Sb1 Sc5 Si2 (I4/mcm) was studied in DFT-r2SCAN, where its Sc 3d orbital occupancy per atom equals 1.9, its occupied Sc 3d band center relative to the Fermi level equals -1.59 eV, its Si 3p orbital occupancy per atom equals 3.3, its occupied Si 3p band center relative to the Fermi level equals -2.65 eV, its Sb 5s orbital occupancy per atom equals 1.5 and its occupied Sb 5s band center relative to the Fermi level equals -10.18 eV.

Within DFT-r2SCAN, Pd9 Ti1 Zn2 (P4/mmm) is found to have a mean imaginary dielectric constant ε₂ due to interband transitions at wavelengths of 800 to 2500 nm of 40.

Within DFT-r2SCAN, Eu1 Ir2 P2 (P3221) is found to have an elastic shear modulus of 54.6 GPa, a Young's modulus E of 146 GPa, a Poisson's ratio ν of 0.34, a ρ_calc of 10.9 g/cc, an incompressibility K of 149 GPa and a universal anisotropic index of 0.61.

NaCuGa2Se4 (I-4) was studied in DFT-r2SCAN, where its electron effective mass m* equals 0.16 m₀.